Calculated properties

hexagonal Fe11Co (#187) by SevenNet-l3i5 (machine-learned potential) → formation enthalpy -0.04 eV atom⁻¹
hexagonal Dy3PdIn5 (#189) by r²SCAN → density of states N(E) averaged over approximately EF ± 0.4 eV 0.794 states/eV per atom, spin polarisation in the vicinity of the Fermi level -58.43 %, maximum spin magnetic moment on a single atom 4.753 μB
tetragonal Pd5Au2Sb (#139), (100) face, film thickness 4.1 Å by r²SCAN → workfunction 4.94 eV
tetragonal TiRh4Zn2Ge (#123), neutral Zn vacancy (V_Zn) (site 1 of 2), 32-atom supercell, elemental reference states by r²SCAN → defect formation energy 0.71 eV
B1 NbC, S substitutional on C (S_C), site fraction 1/27 by r²SCAN → density of states N(E) averaged over approximately EF ± 0.4 eV 0.361 states/eV per atom
tetragonal PdAuSn (#107) by MACE-MPA-0 (machine-learned potential) → formation enthalpy -0.31 eV atom⁻¹
orthorhombic KNaPdS2 (#36), (010) face, film thickness 16.5 Å by HSE06 → calculated E_gap 1.29 eV
trigonal Cs2PbF6 (#164) by HSEsol → calculated min. direct gap 5.885 eV
tetragonal YZr2Ga9 (#123), Nb substitutional on Zr (Nb_Zr), site fraction 1/4 by LDA → density of states N(E) averaged over approximately EF ± 0.4 eV 0.407 states/eV per atom
BaAuGe (P-6m2) by LDA (remark: doubtful: it includes the strain energy of another functional's geometry) → formation enthalpy -0.65 eV atom⁻¹
orthorhombic Sc5Co2In4 (#55) by r²SCAN → atomic volume 19.6 Å^3/atom
orthorhombic Ga8BiSe7 (#39), two solute atoms far from each other by rVV10 (remark: doubtful: the cell, or its vacuum, may be too small for this result) → pair association energy (negative favors association) 0.013 eV
monoclinic RuCo2Ni2Al5 (#8) by r²SCAN → density of states N(E) averaged over approximately EF ± 0.4 eV 0.262 states/eV per atom, spin polarisation in the vicinity of the Fermi level 21.21 %, maximum spin magnetic moment on a single atom 1.128 μB
AuAsO3 (C2/m) by HISS → calculated largest Eg near the Fermi energy 1.082 eV, calculated electronic gap between occupied and empty levels 1.082 eV
Au5Ag4 (I4/mmm), Ga substituting for Au (next to 4 Ag and 8 Au), 1 in 15 by PBEsol (remark: doubtful) → ΔE_sub -0.16 eV
Sc3PdAg2 (P4/mmm), neutral Pd vacancy, 24-atom cell, from the pure elements by AM05 (remark: doubtful: it includes the strain energy of another functional's geometry) → defect formation energy 2.52 eV